{"formula": "CSi3", "sg": "P3m1", "case": "+0.5% biaxial strain in the (0001) plane", "xc": "Tersoff (force field)", "volume [Å³ per atom]": 14.5}